First-principles data

Crystal & Space group & System & Theory & N↑ − N↓ summed over all Ge atoms [electrons] & N↑ − N↓ summed over all O atoms [electrons] & N↑ − N↓ summed over all W atoms [electrons] \\
\hline
rutile GeO$_{2}$ & No. 136 & W atom occupying a Ge lattice site, charge +1, spin 1/2, about D2h symmetry & HSE & 0.07 & 0.18 & 0.75 \\